At the transition-state theory on rev-vdW-DF2//r2SCAN+rVV10 (no better than guessing on published processes) level, the initial uptake of MoOCl4 after the inhibitor pyridine (100 Pa; a full layer wherever it stays) on bare TiN(100) versus amorphous Al₂O₃ with 7.2 OH per nm² (precursor partial pressure 10 Pa) (remark: this method missed its lab check on sticking probabilities; first steps on ideal surfaces, not a film's selectivity; one patch of a glass that a learned potential made; the slab has a lower form; this approach missed its lab check on selectivity; uptake on TiN(100) may be too high) shows a log10(rate on TiN(100) / rate on Al₂O₃) at 250 °C of 0.0 and a log10(rate on TiN(100) / rate on Al₂O₃) at 550 °C of 0.0.

At the ωB97X-D3(BJ) level, gaseous CuH⁺ (doublet, cation of: copper monohydride) shows a net atomic charge of copper in the Hirshfeld scheme of 0.96 e, a net atomic charge of hydrogen in the Hirshfeld scheme of 0.04 e, a Hirshfeld spin density on Cu of 0.64 and a Hirshfeld spin density on H of 0.36.

At the PBEsol (partly with r2SCAN force constants) + T-matrix and Boltzmann transport level, substitutional oxygen in Ge-I (defect charge -1, 1 unpaired spin, O shifted off its lattice site, akin to an interstitial-vacancy complex, no phonon scattering by electrons or holes) (remark: the same calculation in r2SCAN missed its lab check on dopants that give free carriers; leaves out scattering by the defect's spin or reorientation; from a small supercell, whose images affect the defect strongly; the host's gap nearly or wholly closes in this functional; rough, as an atom is too loosely held to be harmonic; the force constants are rough; sensitive to a small gap between the defect's levels) shows a κL at room temperature with 1 × 10¹⁷ defects/cm³ of 49.6 W/(m·K), a kL (300 K, defect conc. 1e18 cm⁻³) of 47.5 W/(m·K), a lattice thermal conductivity (LTC) with 1 × 10^19 defects/cm^3 at room temperature of 36.7 W/(m·K) and a phononic thermal conductivity at room temperature with 1 × 10²⁰ defects per cubic centimeter of 17.6 W/(m·K).

According to r2SCAN+rVV10, the reaction Si-CH3 + NH3 → Si-NH2 + CH4 of one molecule with one Si-CH3 bond in hydrogenated amorphous silicon carbide (SiC:H) with 42% H (modelled as Si40C44H60) (at one 1.89 Å bond picked as typical, with the attacked Si bonded to 4 C, and the leaving C to 3 H and 1 Si at angles of 104°, 109° and 122° to the bond) (remark: not checked against measurements; the glass is a bond-switching model) has a pre-reaction complex (PRC) formation energy from the free gas molecule and the empty glass host of -0.37 eV.